Simulation summary

Calculations on Sc₄PN₃ (Pm-3m) with PET-OMat-S (machine-learned potential) yield an incompressibility of 125 GPa.

With PET-OMAD-S (machine-learned potential), we obtain for MgGa3 (Pm-3m) an incompressibility of 54 GPa.

With rVV10, we obtain for As₄Se₃ (tetraarsenic triselenide) (R-3m) an incompressibility of 45 GPa.

Calculations on Sc2InAl2GaN6 (Pm) with PBEsol yield an incompressibility of 219 GPa.

Calculations on ordered Mg₃Al₀.₅Ga₀.₅ (P4/mmm) with PBEsol yield an incompressibility of 46 GPa.

Calculations on SrCaCdGa (F-43m) with HSEsol yield an incompressibility of 35 GPa.

Calculations on Sr₂RuRhGe₂ (P-4m2) with PBEsol yield an incompressibility of 47 GPa.

Calculations on Y₂CoRh₂Ge (C2/m) with PBEsol yield an incompressibility of 149 GPa.

With EAM (force field), we obtain for Ti₄PdAg (Cmmm) (remark: doubtful: it relaxed to a cell whose proportions differ from the given one's by over 8%) an incompressibility of 108 GPa.

With MACE-MPA-0 (machine-learned potential), we obtain for PbPtO₄ (P2/m) an incompressibility of 87 GPa.

With MEAM (force field), we obtain for Mn₂Fe₂Ni (I4mm) an incompressibility of 157 GPa.

With PBEsol, we obtain for LuZrGe (P4/nmm) an incompressibility of 93 GPa.